DFT results

formula & system & functional & remark & result \\
\hline
amorphous InGaZnO_x (In/Ga/Zn molar ratio 2/1/2) & In atom (bonded to 4 O; to 5 O without the defect; 2.61 Å from the defect) at an O vacancy (charge +2; the missing O was bonded to 1 In, 1 Ga and 1 Zn; nearest metals Ga at 1.9 Å, Zn at 2.0 Å, In at 2.6 Å, Ga at 3.3 Å and Ga at 3.3 Å) & LAK on r²SCAN geometries & such values missed their lab check, which had only other elements; a learned potential made the glass; includes a lasting rearrangement of the glass & quadrupole coupling constant C_Q of ¹¹⁵In 266 MHz \\
amorphous InGaZnO_x (In/Ga/Zn molar ratio 2/1/1) & In atom (bonded to 5 O; 3.07 Å from the defect) at interstitial H (charge +1; as a hydroxyl; nearest metals Ga at 2.4 Å, Ga at 2.6 Å, Ga at 2.8 Å, In at 3.1 Å and Zn at 3.1 Å) & r2SCAN meta-GGA & such values missed their lab check, which had only other elements; a learned potential made the glass; the sign means little, as η is near 1 & quadrupole coupling constant C_Q of ¹¹⁵In -141 MHz; EFG asymmetry parameter η 0.91 \\
amorphous InGaZnO_x (In/Ga/Zn molar ratio 5/1/3) & In atom (bonded to 5 O at 2.00 to 2.20 Å), non-defective cell, melt-quench realization 6 & r²SCAN with semicore states & such values missed their lab check, which had only other elements; a learned potential made the glass & quadrupole coupling constant C_Q of ¹¹⁵In -198 MHz \\
a-InGaO (In:Ga = 3:1) & In atom (bonded to 5 O; 2.57 Å from the defect) at interstitial H (charge -1; as a hydroxyl; nearest metals In at 2.6 Å, In at 2.6 Å, In at 3.0 Å, In at 3.0 Å and Ga at 3.2 Å) & HSE06 on r²SCAN geometries & such values missed their lab check, which had only other elements; a learned potential made the glass; it may ionize in a larger cell; metals trap two of the electrons, and in HSE06 such forms are almost never as stable as charge +1; includes a lasting rearrangement of the glass & quadrupole coupling constant C_Q of ¹¹⁵In -222 MHz \\